DFT results

Ti(NH₃)Br₃/TiN(100) with mixed N/Ti termination by rev-vdW-DF2 => shortest bond from adsorbate Ti to surface N 1.94 Å, shortest bond from adsorbate Ti to surface Ti 3.01 Å, shortest bond from adsorbate Br to surface Ti 2.68 Å, shortest bond from adsorbate N to surface Ti 2.62 Å, Ti-Br bond length within the adsorbate 2.54 Å, Ti-N bond length within the adsorbate 2.33 Å